First-principles data

Q: What does r2SCAN give for an O atom (bonded to 2 In, 1 Ga and 1 Zn; 3.08 Å from the defect) at interstitial H (charge +1; as a hydroxyl; nearest metals In at 2.4 Å, Zn at 2.5 Å, Zn at 2.6 Å, In at 2.6 Å and Ga at 2.7 Å) in InGaZnO₄ in the amorphous phase (remark: such values missed their lab check; a learned potential made the glass)?
A: The nuclear quadrupole coupling constant C_Q of ¹⁷O is 3.41 MHz and the asymmetry η_Q of the quadrupole coupling tensor is 0.74.